Calculated properties

crystal	symmetry	system	method	remark	result
ZrPd2Zn	I4/mmm	-	DFT-LDA	-	volume 15.3 Å³ per atom
calcium lanthanum carbide Ca2LaC2	R-3m	-	SevenNet-0 (machine-learned potential)	doubtful: it includes the strain energy of another functional's geometry	formation energy 0.27 eV per atom
HfSiC2	P63mc	under an applied pressure of 7.5 GPa	DFT (PBEsol)	-	computed band gap 0.90 eV
barium scandium tantalum oxide Ba2ScTaO6	P4/mmm	-	DFT (PBEsol)	-	bulk modulus 159 GPa
strontium platinum oxide SrPtO3	P6322	-	AM05	-	computed band gap 1.95 eV
titanium gallium nitride Ti3GaN4	Pm-3m	-	DFT (PBEsol)	-	density of states within about 0.4 eV of the Fermi level 0.443 states/eV per atom; shear modulus (Hill average) 139.3 GPa; Young's modulus (Hill average) 356.1 GPa; highest zone-centre vibration of the computed cell 543.7 cm⁻¹; energy of mixing from GaN and TiN in the Fm-3m structure 125.8 meV/atom; Poisson's ratio (Hill average) 0.278
barium calcium sulfide Ba2CaS3	P-3m1	-	DFT (PBEsol)	-	formation energy -2.14 eV per atom
ordered Sr0.5Ca0.5CuAs	P-3m1	-	optB86b-vdW+U	-	density of states within about 0.2 eV of the Fermi level 0.119 states/eV per atom